Crystal; Symmetry; Theory; dE_g/d ln V of the lowest direct gap (HSE06) [eV]
MgHgZn2S4; I-42m; HSE06 under pressure (with r²SCAN's cells and pressures); -3.67